Ni2Co7Ir(110) surface (C2/m, no. 12) (9.8-Å-thick slab) was studied in r2SCAN, where its vacuum work function equals 4.49 eV.
Within EV93, Cu2Pt(11-20) surface (P-3m1, no. 164) (8.0-Å-thick slab) is found to have a vacuum work function of 4.12 eV.